Calculated properties

When bis(acetylacetonato)dioxomolybdenum adsorbed on a full inhibitor layer of bis(dimethylamino)dimethylsilane (bound by SiMe2(NMe2)2 → SiC6H17N2* + ½ H2; 2.0 per nm²) on bare Mo(110) (1.54 nm² cell) is calculated with transition-state theory on optB88-vdW//r²SCAN+rVV10 (remark: not checked against measurements; it binds more strongly between the inhibitors; the adsorbed precursor is ionized, so this holds only at about one per cell; with estimated vibrations), the Arrhenius activation energy of molecular desorption (250 °C) is 1.26 eV, the log10 of the rate constant of molecular desorption in s⁻¹ (150 °C) is 3.5, the log10 of the rate constant of molecular desorption in s⁻¹ (250 °C) is 6.4 and the log10 of the rate constant of molecular desorption in s⁻¹ (350 °C) is 8.4.